First-principles data

compound & space group & system & experiment & functional & calculated band gap [eV] \\
\hline
AgIn5 & #123 & (110) face, 4.6 Å film & - & hybrid DFT (HSE06) & 0.00 \\
Hf3Nb2C3N2 & - & (110) film, about 9 Å thick (on the ordered crystal's own axes) & - & hybrid DFT (HSE06) & 0.00 \\
Ir4In3Sn3 & #10 & - & - & hybrid DFT (HSE06) & 0.00 \\
CaCuO2 & #65 & - & CaCuO2 (P4/mmm): band gap 1.5 eV & hybrid DFT (HSE06) & 0.00 \\
HgP2 & Cm & - & - & HISS+SOC & 0.67 \\
Ta2Al & #141 & (001) face, 6.5 Å film & bulk Ta2Al (P42/mnm): band gap 0 eV (metallic, no gap) & hybrid DFT (HSE06) & 0.00 \\
ordered In0.8Ga0.2P0.4As0.6 & #5 & (100) face, 18.7 Å film & - & hybrid DFT (HSE06) & 1.45 \\
NiPt & #156 & (11-20) face, 6.7 Å film & bulk Pt0.5Ni0.5 (alloy, disordered fcc, Fm-3m): band gap 0 eV (a metal, no gap) & hybrid DFT (HSE06) & 0.00 \\
Sc2NbZn & #123 & (110) face, 6.5 Å film & - & hybrid DFT (HSE06) & 0.00 \\
MnGaGe & I4/mmm & (001) surface, 23.0 Å film & - & hybrid DFT (HSE06) & 0.00 \\
RuCoCu & - & slab model of the (10-10) surface, about 9 Å thick, with Ni for the outermost Cu & - & hybrid DFT (HSE06) & 0.00 \\
ZrNiAuAl & P-3m1 & - & - & DFT (r2SCAN) & 0.00 \\